Pt1 Si2 Zr1(001) surface in Cmcm, #63, slab thickness = 5.9 Å by r2SCAN+SOC -> workfunction 4.32 eV
As2 S1 Sc6(110) surface in C2/m, #12, slab thickness = 3.5 Å by DFT (PBEsol) -> workfunction 2.99 eV
Al1 Li1 P2 S6, substitutional lead on the phosphorus site (Pb$_{P}$) in a sheet, 1 of 8 replaced by MS0 -> valence band maximum below the vacuum level 6.60 eV
cubic Laves phase YbFe$_2$ in Fd$\bar{3}$m, #227 by optB88-vdW (remark: 4f moments left out) -> average DOS within approximately ±0.4 eV of the Fermi level 1.326 states/eV per atom, spin polarisation of the electronic states near the Fermi level -41.59 %, largest atomic spin magnetic moment 1.972 Bohr magnetons